Simulation summary

Q: What does r²SCAN+rVV10 give for TlAg4In3S8 in P-4m2, No. 115?
A: The density is 5.25 g/cm³, the formation energy with respect to competing phases is 25 meV/atom and the E_coh is 3.43 eV atom⁻¹.

Q: What does DFT (r2SCAN) give for TiFeRhAl in F-43m, No. 216?
A: The density is 7.46 g/cm³, the formation energy with respect to competing phases is -17 meV/atom and the E_coh is 5.32 eV atom⁻¹.

Task: estimate the r²SCAN+U result for Ra2BaCoO4(O2) in P-1.
Answer: density 6.64 g/cm³ and formation energy with respect to competing phases 50 meV/atom

Q: What does DFT (r2SCAN) give for Pt3SeS2 in P4_2/mmc, No. 131?
A: The density is 10.28 g/cm³, the formation energy with respect to competing phases is 18 meV/atom and the E_coh is 4.72 eV atom⁻¹.

In the lab, Cs2Cd3Te4 (phase not stated) shows a density of 5.54 g/cm³.
Q: What does r²SCAN+rVV10 give for Cs2Cd3Te4 in Pnma, No. 62?
A: The density is 5.37 g/cm³, the formation energy with respect to competing phases is 11 meV/atom and the E_coh is 2.59 eV atom⁻¹.

Q: What does DFT (PBEsol) give for HfPN in P4/nmm?
A: The density is 9.94 g/cm³, the formation energy with respect to competing phases is 64 meV/atom and the N(EF) is 0.14 per eV per atom.

Task: estimate the DFT (r2SCAN) result for MnP-type PdSn.
Answer: density 9.60 g/cm³, formation energy with respect to competing phases -45 meV/atom, E_coh 4.19 eV atom⁻¹ and N(EF) 0.25 per eV per atom

Q: What does r²SCAN+U give for SrBiFeTiO6 in R3, No. 146?
A: The density is 6.73 g/cm³ and the formation energy with respect to competing phases is 33 meV/atom.

Q: What does DFT (r2SCAN) give for TlGa4Al3I16 in P1, No. 1?
A: The density is 4.26 g/cm³, the formation energy with respect to competing phases is 14 meV/atom and the E_coh is 2.50 eV atom⁻¹.

Q: What does DFT (r2SCAN) give for BiScO3 in R3c?
A: The density is 7.27 g/cm³ and the E_coh is 5.51 eV atom⁻¹.

When GeS (amorphous) is measured, the density is 3.31 g/cm³.
Task: estimate the r²SCAN+D4 result for germanium monosulfide in R3m, No. 160.
Answer: density 4.19 g/cm³ and formation energy with respect to competing phases 95 meV/atom

Q: What does DFT (r2SCAN) give for ScNbSe2 in P-6m2, No. 187?
A: The density is 6.52 g/cm³, the formation energy with respect to competing phases is 229 meV/atom, the E_coh is 5.11 eV atom⁻¹ and the N(EF) is 0.23 per eV per atom.

In experiments on VO (rock-salt, Fm-3m), the density is 5.758 g/cm³ (287 K).
Q: What does SCAN give for vanadium monoxide in P-1, No. 2?
A: The density is 5.02 g/cm³.

Task: estimate the DFT (r2SCAN) result for wurtzite-derived Mg2SbN3.
Answer: density 4.35 g/cm³, formation energy with respect to competing phases -14 meV/atom and E_coh 3.92 eV atom⁻¹

Task: estimate the r²SCAN+U result for Y5Mo2O12 in C2, No. 5.
Answer: density 5.48 g/cm³ and formation energy with respect to competing phases -6 meV/atom

Task: estimate the r²SCAN+rVV10 result for ZrNi2Al4Si in I4/mmm, No. 139.
Answer: density 5.08 g/cm³, formation energy with respect to competing phases 61 meV/atom, E_coh 5.04 eV atom⁻¹ and N(EF) 0.25 per eV per atom